Q: What does SCAN give for Cs2SrSn2SeS3 in Cm (remark: doubtful: it includes the strain energy of another functional's geometry)?
A: The mixing enthalpy with respect to C2/m Cs2SrSn2Se4 and C2/m Cs2SrSn2S4 is 0.242 meV per atom.

Task: estimate the r²SCAN result for Cs2SrSn2Se2S2 in C2/m (remark: doubtful: the cell and its end members may not have kept one structure).
Answer: mixing enthalpy with respect to C2/m Cs2SrSn2Se4 and C2/m Cs2SrSn2S4 -2.283 meV per atom